Computed values

GGA-PBE gives ordered Sn0.25Si0.75C (space group #38) (uniaxial [001] strain of +1.5%) a longest distance from Si to its first shell of neighbours of 2.009 Å and a mean transverse strain of -0.381 %.

r²SCAN gives Ti5V3Si8 (space group #65) a longest distance from Si to its first shell of neighbours of 2.882 Å.